Simulation summary

1. TiNbCN(100) surface (space group C2/m, #12), 8.7 Å thick: HSE (remark: doubtful: it includes the strain energy of another functional's geometry) E_surf 1.5 J/m2
2. CeNi2 (space group Fd-3m, #227), Mn on the Ni site, sublattice concentration 1/16: r2SCAN+SOC electronic DOS in a window of about ±0.4 eV centered on the Fermi energy 1.774 states/eV per atom
3. 6R-tantalum diselenide, Mn on the Ta site (site 2 of 2), sublattice concentration 1/8: rVV10 electronic DOS in a window of about ±0.4 eV centered on the Fermi energy 0.486 states/eV per atom, spin polarisation in the vicinity of the Fermi level -17.92 %, total spin magnetic moment of the cell 1.116 Bohr magnetons, highest spin magnetic moment among all atomic sites 1.751 Bohr magnetons
4. TiCoAl2 (space group R-3m, #166): GGA-PBEsol (remark: without LO-TO splitting) top zone-centre optical mode 333 cm^-1
5. AuAg8(100) surface (space group I4/mmm, #139), 17.2 Å thick: r2SCAN+SOC electronic DOS in a window of about ±0.2 eV centered on the Fermi energy 0.320 states/eV per atom
6. Pb3Sn2Se4Te (space group R3m): r²SCAN cell volume per atom 30 A^3/atom
7. Mg4CdTe5 (space group R3m): r²SCAN reciprocal of the direction-averaged inverse hole effective mass 0.426 m0
8. Y2CuSe (space group Cmcm), (100) surface, 7.7 Å film: vdW-DF3-opt1 electronic DOS in a window of about ±0.2 eV centered on the Fermi energy 0.990 states/eV per atom
9. LaSc5Rh4 (space group P4/mmm, #123): r2SCAN+SOC (remark: doubtful) electronic DOS in a window of about ±0.2 eV centered on the Fermi energy 0.575 states/eV per atom
10. Ti3Fe2Pd (space group P4/mmm, #123): MACE-MPA-0 (machine-learned potential) elastic stiffness coefficient c44 60.86 GPa, Poisson's ratio from the Hill-averaged bulk and shear moduli 0.352, polycrystalline longitudinal sound velocity 5.400 km/s, transverse elastic wave velocity in the polycrystal 2.582 km/s, Θ_D (elastic) 359.9 K
11. Ti2Au(001) surface (space group I4/mmm, #139), 11.1 Å thick: r²SCAN mean nearest-neighbour (NN) spacing 2.817 Å, film thickness (nucleus to nucleus) 9.249 Å, min. internuclear distance 2.796 Å
12. Cs2NiCl5(100) surface (space group I4mm, #107), 10.8 Å thick: r²SCAN E_vac − E_VBM 6.7 eV
13. Ru3PtAl4 (space group Pmmm, #47), Si on the Al site (next to 6 Al and 8 Ru), sublattice concentration 1/16: r²SCAN cell length a 3.032 Å, lattice parameter b 4.189 Å, lattice constant c 8.407 Å, mean dopant–neighbour distance over the 14 closest atoms 2.743 Å, relative variation of the volume per atom -0.613 %
14. FeCoNi3(100) surface (space group I4mm, #107), 3.7 Å thick: r²SCAN work function 4.1 eV
15. CrTiSiN(11-20) surface (space group R3m, #160), 4.3 Å thick: GGA-PBEsol E_surf 2.0 J/m2
16. molybdenum, Ti substitutional, sublattice concentration 1/32: optB88-vdW electronic DOS in a window of about ±0.4 eV centered on the Fermi energy 0.646 states/eV per atom
17. HfSc2Ru4In (space group C2/m, #12): TASK electronic DOS in a window of about ±0.4 eV centered on the Fermi energy 0.647 states/eV per atom
18. AsSeCl (space group P63mc, #186), two-dimensional crystal, layer count 3: r2SCAN+D4 (remark: doubtful) work function 7.0 eV
19. TiNbNi (space group Ima2, #46): optB86b-vdW (remark: doubtful: it includes the strain energy of another functional's geometry) formation enthalpy -0.2 eV/atom
20. KNa2LaCl6 (space group R3), Pb substituting for Na (site 1 of 2), 1 in 6: r²SCAN total spin magnetic moment of the cell 1 Bohr magnetons, highest spin magnetic moment among all atomic sites 0.309 Bohr magnetons
21. ScPtNiGa(10-10) surface (space group P63mc, #186), 7.2 Å thick: GGA-PBEsol E_surf 2.1 J/m2
22. LaCu2BiO2Te2 (space group P4mm, #99), Sn on the Bi site, sublattice concentration 1/4: r²SCAN ΔE_sub -0.4 eV
23. HfFe5 (space group F-43m, #216): HSE electronic DOS in a window of about ±0.4 eV centered on the Fermi energy 0.233 states/eV per atom, spin polarisation in the vicinity of the Fermi level 25.85 %, highest spin magnetic moment among all atomic sites 3.124 Bohr magnetons
24. Zr8CO3 (space group C2/m, #12), neutral O vacancy defect (site 1 of 2), pure-element reservoirs, 36-atom supercell: GGA-PBEsol formation enthalpy 5.5 eV
25. TaNb3As2P2 (space group P1), Ti substituting for Nb (next to 2 As and 4 P), 1 in 9: SCAN (remark: doubtful: it includes the strain energy of another functional's geometry) ΔE_sub -0.1 eV
26. LaAgZn2 (space group Fm-3m), Sn substituting for Zn, 1 in 16: HSE ΔE_sub -0.5 eV
27. Hg4ZnSe5 (space group I-4m2), Ag substituting for Zn, 1 in 5: HSE (remark: doubtful) total spin magnetic moment of the cell 0.250 Bohr magnetons, highest spin magnetic moment among all atomic sites 0.028 Bohr magnetons
28. CaPdIn2, slab cut parallel to the (001) plane, thickness t ≈ 8 Å: HSE work function 3.8 eV
29. KCaBrI2 (space group P21/m), (010) surface, 9.2 Å film: GGA-PBEsol E_surf 0.2 J/m2
30. Ba3Au(11-20) surface (space group R-3m, #166), 6.9 Å thick: HSE (remark: doubtful: it includes the strain energy of another functional's geometry) E_surf 0.4 J/m2
31. HfMoGe (space group Pnma, #62): r²SCAN cell length a 6.984 Å, lattice parameter b 3.529 Å, lattice constant c 8.312 Å, density ρ 11.25 g cm⁻³, mean nearest-neighbour (NN) spacing 2.624 Å, min. internuclear distance 2.561 Å
32. Sr2SnO4 (space group Cmce): DFT-LDA (remark: doubtful) reciprocal of the direction-averaged inverse hole effective mass 2.761 m0